Formula	Space group	Theory	Calculated band-gap energy [eV]
Na4TiO4	P-1	DFT (PBE)	3.3